DFT results

MACE-MPA-0 (machine-learned potential) gives orthorhombic LaBiO₂Te (Fmm2, #42) an elastic constant C44 of 8.29 GPa, a Poisson's ratio (Hill average) of 0.363, a longitudinal speed of sound in a polycrystal of 3.674 km/s, a transverse speed of sound in a polycrystal of 1.703 km/s and an elastic Debye temperature of 205.1 K. PET-OMAD-S (machine-learned potential) gives tetragonal ZrAuGe₂ (P4/nmm, #129) an elastic constant C44 of 61.05 GPa, a Poisson's ratio (Hill average) of 0.309, a longitudinal speed of sound in a polycrystal of 4.367 km/s, a transverse speed of sound in a polycrystal of 2.295 km/s and an elastic Debye temperature of 293.6 K. r²SCAN gives tetragonal NaLiMnBr₄ (I4̄, #82) an elastic constant C44 of 4.41 GPa, a largest spin moment on one atom of 4.494 μB, a Poisson's ratio (Hill average) of 0.372, a longitudinal speed of sound in a polycrystal of 1.896 km/s, a transverse speed of sound in a polycrystal of 0.855 km/s and an elastic Debye temperature of 90.08 K. PET-OMat-S (machine-learned potential) gives tetragonal In₂PSb (I4̄2d, #122) an elastic constant C44 of 34.12 GPa, a Poisson's ratio (Hill average) of 0.274, a Vickers hardness (empirical estimate) of 3.704 GPa, a longitudinal speed of sound in a polycrystal of 3.925 km/s, a transverse speed of sound in a polycrystal of 2.191 km/s and an elastic Debye temperature of 231.0 K.